Crystal  System  Functional  Remark  Result
amorphous InGaZnO4 generated with a cooling rate of 270 K/ps  Ga atom (neighbours O at 1.84, 1.90, 1.91, 1.97 and 2.15 Å; nearest metal Zn at 2.93 Å), no defects, quench #3  DFT (r2SCAN)  not checked against measurements; a learned potential made the glass  initial-state gallium 1s core-electron binding energy minus its mean value in the film without defects -0.15 eV
amorphous In-Ga-Zn oxide (In:Ga:Zn = 1:3:2)  Ga atom (bonded to 4 O; 3.36 Å from the defect) at an O vacancy holding two H (charge 0; as two H on metals; the missing O was bonded to 2 In, 1 Ga and 1 Zn; nearest metals In at 1.6 Å, Ga at 1.8 Å, Zn at 2.7 Å, In at 3.3 Å and Ga at 3.8 Å)  DFT (r2SCAN)  not checked against measurements; a learned potential made the glass; the structure isn't a minimum in HSE06; includes a lasting rearrangement of the glass; with the core hole its sign may differ  initial-state gallium 1s core-electron binding energy minus its mean value in the film without defects 0.19 eV; initial-state Ga 1s core-level shift (CLS) from the same atom's binding energy in the pristine structure 0.27 eV
glassy Ga2O3  Ga atom (bonded to 4 O; 3.54 Å from the defect) at interstitial H (charge +1; as a hydroxyl; nearest metals Ga at 2.4 Å, Ga at 2.5 Å, Ga at 3.0 Å, Ga at 3.3 Å and Ga at 3.4 Å)  DFT (r2SCAN)  not checked against measurements; a learned potential made the glass; without the cell's charged background, about 0.2 eV higher per unit of positive charge; with the core hole its sign may differ  initial-state gallium 1s core-electron binding energy minus its mean value in the film without defects 0.39 eV; initial-state Ga 1s core-level shift (CLS) from the same atom's binding energy in the pristine structure 0.14 eV
amorphous oxide with a metal composition of In:Ga:Zn = 2:2:1  Ga atom (bonded to 4 O; 2.86 Å from the defect) at interstitial H (charge +1; as a hydroxyl; nearest metals Zn at 2.3 Å, Zn at 2.5 Å, In at 2.7 Å, Ga at 2.9 Å and Ga at 3.0 Å)  DFT (r2SCAN)  not checked against measurements; a learned potential made the glass; includes a lasting rearrangement of the glass; without the cell's charged background, about 0.2 eV higher per unit of positive charge; with the core hole its sign may differ  initial-state gallium 1s core-electron binding energy minus its mean value in the film without defects 0.50 eV; initial-state Ga 1s core-level shift (CLS) from the same atom's binding energy in the pristine structure 0.24 eV